First-principles data

InGaZnO4 in a low-density amorphous state at 5.53 g/cm³, O atom (neighbours Zn at 1.88 Å (which has 3 O), Zn at 1.93 Å (4 O), In at 2.01 Å (4 O); 3.39 Å from the defect) at an O vacancy (charge +2; the missing O was bonded to 2 In and 1 Zn; nearest metals Zn at 2.8 Å, In at 2.9 Å, Zn at 3.2 Å, In at 3.3 Å and Ga at 3.6 Å) by r²SCAN ΔSCF (remark: not checked against measurements; a learned potential made the glass; without the cell's charged background, about 0.2 eV higher per unit of positive charge) -> O 1s XPS binding energy shift vs. the mean over O atoms in the defect-free film -0.07 eV
a-GaZnO (Ga:Zn = 1:1), O atom (bonded to 2 Ga and 2 Zn; 3.12 Å from the defect) at an O vacancy holding one H (charge -1; as H on metal; the missing O was bonded to 2 Ga and 2 Zn; nearest metals Ga at 1.3 Å, Zn at 1.8 Å, Zn at 2.1 Å, Zn at 3.2 Å and Zn at 3.4 Å) by HSE06 on r²SCAN geometries (remark: such values missed their lab check; a learned potential made the glass; metals trap two of the electrons, and in HSE06 such forms are almost never as stable as charge +1) -> C_Q (e²qQ/h) of ¹⁷O -1.97 MHz